First-principles data

| compound | space group | case | functional | E_form [eV] |
|---|---|---|---|---|
| ZrTi2N3 | I4/mmm | neutral H interstitial, 30-atom cell, from the pure elements | GGA-PBEsol | 1.7 |